We ran G0W0@ωB97X-D3(BJ)//ωB97X-D3(BJ) on gaseous Bi(vinyl)2 (name: divinylbismuth) (remark: not checked against measurements) and found that its binding energy of occupied level 7 counted down from the HOMO, degenerate levels counted once is 13.8 eV, its binding energy of occupied level 8 counted down from the HOMO, degenerate levels counted once is 13.9 eV, its binding energy of occupied level 9 counted down from the HOMO, degenerate levels counted once is 15.2 eV, its binding energy of occupied level 10 counted down from the HOMO, degenerate levels counted once is 15.6 eV, its binding energy of occupied level 11 counted down from the HOMO, degenerate levels counted once is 17.3 eV and its binding energy of occupied level 12 counted down from the HOMO, degenerate levels counted once is 17.7 eV. We ran G0W0@ωB97X-D3(BJ)//ωB97X-D3(BJ) on gaseous HfCl2(OMe) (name: dichloro(methoxo)hafnium) (remark: not checked against measurements) and found that its binding energy of occupied level 7 counted down from the HOMO, degenerate levels counted once is 12.8 eV, its binding energy of occupied level 8 counted down from the HOMO, degenerate levels counted once is 13.3 eV, its binding energy of occupied level 9 counted down from the HOMO, degenerate levels counted once is 16.2 eV, its binding energy of occupied level 10 counted down from the HOMO, degenerate levels counted once is 16.3 eV, its binding energy of occupied level 11 counted down from the HOMO, degenerate levels counted once is 22.7 eV and its binding energy of occupied level 12 counted down from the HOMO, degenerate levels counted once is 24.4 eV. When gaseous FeH(CO)4 (name: tetracarbonylhydridoiron) is calculated with G0W0@ωB97X-D3(BJ)//ωB97X-D3(BJ) (remark: not checked against measurements), the binding energy of occupied level 7 counted down from the HOMO, degenerate levels counted once is 10.9 eV, the binding energy of occupied level 8 counted down from the HOMO, degenerate levels counted once is 14.8 eV, the binding energy of occupied level 9 counted down from the HOMO, degenerate levels counted once is 15.1 eV, the binding energy of occupied level 10 counted down from the HOMO, degenerate levels counted once is 15.2 eV, the binding energy of occupied level 11 counted down from the HOMO, degenerate levels counted once is 16.1 eV and the binding energy of occupied level 12 counted down from the HOMO, degenerate levels counted once is 16.4 eV. When gaseous LaCl2(NiPr2) (name: dichloro(diisopropylamido)lanthanum) is calculated with G0W0@ωB97X-D3(BJ)//ωB97X-D3(BJ) (remark: not checked against measurements), the binding energy of occupied level 7 counted down from the HOMO, degenerate levels counted once is 12.2 eV, the binding energy of occupied level 8 counted down from the HOMO, degenerate levels counted once is 12.6 eV, the binding energy of occupied level 9 counted down from the HOMO, degenerate levels counted once is 13.1 eV, the binding energy of occupied level 10 counted down from the HOMO, degenerate levels counted once is 13.3 eV, the binding energy of occupied level 11 counted down from the HOMO, degenerate levels counted once is 14.3 eV and the binding energy of occupied level 12 counted down from the HOMO, degenerate levels counted once is 15.1 eV. When gaseous SiF3(OAc) (name: (acetato)trifluorosilane) is calculated with G0W0@ωB97X-D3(BJ)//ωB97X-D3(BJ), the binding energy of occupied level 7 counted down from the HOMO, degenerate levels counted once is 16.4 eV, the binding energy of occupied level 8 counted down from the HOMO, degenerate levels counted once is 17.1 eV, the binding energy of occupied level 9 counted down from the HOMO, degenerate levels counted once is 17.1 eV, the binding energy of occupied level 10 counted down from the HOMO, degenerate levels counted once is 17.3 eV, the binding energy of occupied level 11 counted down from the HOMO, degenerate levels counted once is 17.5 eV and the binding energy of occupied level 12 counted down from the HOMO, degenerate levels counted once is 17.8 eV. When gaseous SeF2 (name: selenium difluoride) is calculated with G0W0@ωB97X-D3(BJ)//ωB97X-D3(BJ), the binding energy of occupied level 7 counted down from the HOMO, degenerate levels counted once is 17.9 eV. We ran G0W0@ωB97X-D3(BJ)//ωB97X-D3(BJ) on gaseous Pt(vtms)(CO)2 (name: dicarbonyl(vinyltrimethylsilane)platinum) (remark: not checked against measurements) and found that its binding energy of occupied level 7 counted down from the HOMO, degenerate levels counted once is 11.1 eV, its binding energy of occupied level 8 counted down from the HOMO, degenerate levels counted once is 11.5 eV, its binding energy of occupied level 9 counted down from the HOMO, degenerate levels counted once is 13.6 eV, its binding energy of occupied level 10 counted down from the HOMO, degenerate levels counted once is 13.7 eV, its binding energy of occupied level 11 counted down from the HOMO, degenerate levels counted once is 14.2 eV and its binding energy of occupied level 12 counted down from the HOMO, degenerate levels counted once is 14.6 eV. When gaseous YMe2(OH) (name: hydroxodimethylyttrium) is calculated with G0W0@ωB97X-D3(BJ)//ωB97X-D3(BJ) (remark: not checked against measurements), the binding energy of occupied level 7 counted down from the HOMO, degenerate levels counted once is 28.9 eV, the binding energy of occupied level 8 counted down from the HOMO, degenerate levels counted once is 32.3 eV and the binding energy of occupied level 9 counted down from the HOMO, degenerate levels counted once is 32.8 eV.